Q: What does HSE06-D3(BJ)//r2SCAN+rVV10 give for the reaction O-SiH2Me* + O3 → O-SiH2(OOOMe)* (oxidant's insertion; following O-H* + SiH3Me → O-SiH2Me* + H2; the grafted Si is bonded to one O of the surface) on OH-terminated α-cristobalite SiO2(101), 4.9 single SiOH/nm² (1.63 nm² cell) (remark: not checked against measurements)?
A: The adsorption energy before reaction (negative if bound) is -0.22 eV and the ΔE_rxn from the separated reactants to the product is -2.97 eV.

Task: estimate the RPBE//r2SCAN+rVV10 result for the reaction Ti(OiPr)4 → Ti(OiPr)3* + OiPr* (dissociative adsorption) on unpassivated Ge(100) p(2×2) surface with buckled dimers (1.28 nm² cell) (remark: not checked against measurements).
Answer: adsorption energy before reaction (negative if bound) 0.41 eV, ΔE_rxn from the separated reactants to the product 0.35 eV and reaction energy at the most stable site found, from separated reactants to product 0.80 eV

Q: What does r2SCAN+rVV10 give for the etch step (*N)SiF3 + PF3(g) → *N(PF2) + SiF4(g) (PF3 breaking the last Si-N back bond; once the site has reacted with 2 HF) on β-Si3N4(0001) slab capped with 6.0 NH2/nm² and 6.0 NH/nm² (1.50 nm² cell) (remark: not checked against measurements)?
A: The reactant adsorption energy (negative if bound) is -0.35 eV, the energy of reaction for infinitely separated reactants and products is 0.05 eV, the rxn energy (sep. reactants → sep. products, best site found) is -0.13 eV and the energy of the adsorbed products relative to the separated reactants is -0.27 eV.

Task: estimate the HSE06-D3(BJ)//r2SCAN+rVV10 result for the etch step (*Si)3Si(OH) + H2O(g) → (*Si)2Si(OH)2 + *SiH (H2O breaking the Si-Si back bond) on OH-terminated Si(111) (one OH per top-layer Si) (1.15 nm² cell) (remark: not checked against measurements).
Answer: reactant adsorption energy (negative if bound) -0.80 eV and reaction energy ΔEr (product relative to isolated reactants) -0.32 eV

Task: estimate the RPBE//r2SCAN+rVV10 result for the reaction H2O(g) → OH* + H* (dissociative adsorption; OH goes to the Sn atom and H to the Ge atom) at the two atoms of one dimer (bare Ge and bare Sn) on otherwise H-covered Ge(001)-2×1 (2.56 nm² cell) (remark: not checked against measurements).
Answer: adsorption energy before reaction (negative if bound) -0.21 eV and ΔE_rxn from the separated reactants to the product -0.42 eV

Q: What does r2SCAN+rVV10 give for the ligand transfer F* + Si(CH3)3(NMe2) → NMe2* + SiF(CH3)3, which hands NMe2 to a top In atom (originally bonded to 3 O and 3 F) on surface-fluorinated bixbyite In2O3(111) (F coverage: 3.4 atoms/nm²) (1.78 nm² cell) (remark: not checked against measurements; the reagent may bind far more strongly at the surface's O)?
A: The adsorption energy before reaction (negative if bound) is -1.06 eV.

Task: estimate the RPBE//r2SCAN+rVV10 result for the etch step (*Si)2SiCl2 + Cl2(g) → (*Si)SiCl3 + *SiCl (Cl2 breaking the Si-Si back bond; once the site has reacted with 1 Cl2) on chlorine-passivated Si0.5Ge0.5(100)-2×1 surface with a single Cl bonded to every dimer atom (at the Si that starts bonded to Cl at 2.04, Cl at 2.06, Si at 2.33 and Si at 2.33 Å, whose 2.33 Å bond breaks, 1.22 nm² cell) (remark: not checked against measurements; includes the strain of a crowded layer; one random arrangement of the alloy).
Answer: reactant adsorption energy (negative if bound) 0.09 eV and reaction energy ΔEr (product relative to isolated reactants) -1.30 eV

Q: What does RPBE//r2SCAN+rVV10 give for the etch step PF3(g) → F (on 1 Al) + PF2 (on 1 O) (PF3 breaking its P-F bond) on pristine amorphous Al2O3 (1.11 nm² cell) (remark: not checked against measurements; one patch of a glass that a learned potential made)?
A: The reactant adsorption energy (negative if bound) is -0.22 eV and the reaction energy ΔEr (product relative to isolated reactants) is -1.42 eV.

Q: What does r2SCAN+rVV10 give for the etch step COF2(g) → COF (on 1 O and 1 Ti) + F (on 1 Ti) (COF2 breaking its C-F bond) on pristine (001) facet of anatase TiO2 (1.28 nm² cell) (remark: not checked against measurements; the adsorbed state is a chemically bound adduct; the path starts from an adduct; the surface is metastable, as it has a lower form)?
A: The adsorption energy before reaction (negative if bound) is -2.53 eV.

Task: estimate the RPBE//r2SCAN+rVV10 result for the reaction H2O → OH* + H* (dissociative adsorption) on pristine Ag(111) surface (1.15 nm² cell) (remark: not checked against measurements).
Answer: adsorption energy before reaction (negative if bound) 0.05 eV, ΔE_rxn from the separated reactants to the product 1.65 eV and reaction energy at the most stable site found, from separated reactants to product 1.27 eV

Task: estimate the RPBE//r2SCAN+rVV10 result for the reaction O-H* + SiH3(NiPr2) → O-SiH3* + HNiPr2 (first ligand exchange) on bixbyite-structure Y2O3(111) surface hydroxylated with 3.1 bridge-bonded OH per nm² (1.94 nm² cell) (remark: not checked against measurements).
Answer: adsorption energy before reaction (negative if bound) 0.32 eV, E_rxn (separated products vs. separated reactants) 0.37 eV, energy change from the separated reactants to the separated products, at the energetically preferred site found -0.83 eV, reaction energy ΔE, separated reactants → adsorbed products (before desorption) 0.50 eV and desorption energy of the gaseous product -0.13 eV

Task: estimate the HSE06-D3(BJ)//r2SCAN+rVV10 result for the reaction AlCH3(g) + NH2* → NH(AlH(CH3))* (insertion in a surface bond) at a surface Al atom on otherwise H-covered AlN(0001) (H on three top atoms in four, a neighbouring Al bears H, 1.00 nm² cell) (remark: not checked against measurements; the path was followed in a higher electronic state; the surface has already gained unpaired spins; the surface rearranged as it relaxed).
Answer: adsorption energy before reaction (negative if bound) -2.28 eV

Task: estimate the rev-vdW-DF2//r2SCAN+rVV10 result for the reaction Bi(CH3)3(g) → Bi(CH3)2* + CH3* (dissociative adsorption; Bi(CH3)2 goes to the In atom and CH3 to the P atom) at the two atoms of one dimer (bare In and bare P) on clean InP(001)-2×4 with mixed dimers (2.77 nm² cell) (remark: not checked against measurements).
Answer: reactant adsorption energy (negative if bound) -0.53 eV and ΔE_rxn (separated reactants → product) -1.25 eV

Q: What does HSE06-D3(BJ)//r2SCAN+rVV10 give for the etch step SF6(g) → 4 F (each on 1 Si) + SF2 (on 1 C) (SF6 breaking its S-F bond) on 4H-SiC(11-20), bare (1.07 nm² cell) (remark: not checked against measurements)?
A: The adsorption energy before reaction (negative if bound) is -0.30 eV.

Task: estimate the RPBE//r2SCAN+rVV10 result for the etch step (*C)3CH + HCl(g) → (*C)3CCl + H2(g) (HCl replacing H) on diamond(111), with one H on each top C atom (0.88 nm² cell) (remark: not checked against measurements).
Answer: reactant adsorption energy (negative if bound) 0.04 eV, energy of reaction for infinitely separated reactants and products 0.99 eV, energy of the adsorbed products relative to the separated reactants 1.01 eV and desorption energy of the gas-phase product -0.02 eV

Task: estimate the rev-vdW-DF2//r2SCAN+rVV10 result for the reaction O-H* + W(NtBu)2(NMe2)2 → O-W(NtBu)2(NMe2)* + HNMe2 (first ligand exchange) on hydroxylated monoclinic HfO2(-111) with 2.3×10¹⁴ cm⁻² terminal and 2.3×10¹⁴ cm⁻² bridging OH groups (1.31 nm² cell) (remark: not checked against measurements).
Answer: adsorption energy before reaction (negative if bound) -1.42 eV, E_rxn (separated products vs. separated reactants) -0.52 eV, energy change from the separated reactants to the separated products, at the energetically preferred site found -2.21 eV, reaction energy ΔE, separated reactants → adsorbed products (before desorption) -1.34 eV and desorption energy of the gaseous product 0.82 eV